Simulation summary

r2SCAN-D4/SMD//B3LYP-D4 predicts that the aqueous oxidation of the Si-Si bond of Si(SiH3)F2-SiH3 (a cluster model of silicon) by HO2⁻ (2 further explicit waters, etchant at 1 mol/L, multistep oxidation) (remark: this method missed its lab check) has a G(reactant complex) − G(separated reactants) at 25 °C of 23.3 kJ/mol, a ΔG(INT) vs. separated reactants (adduct, 25 °C) of -46.4 kJ/mol, a Gibbs free energy of TS2 (Si–O formation, Si–Si and O–O cleavage, H transfer) relative to the separated reactants at 25 °C of -52.8 kJ/mol and a Gibbs free energy of the product complex relative to the separated reactants at 25 °C of -581.0 kJ/mol.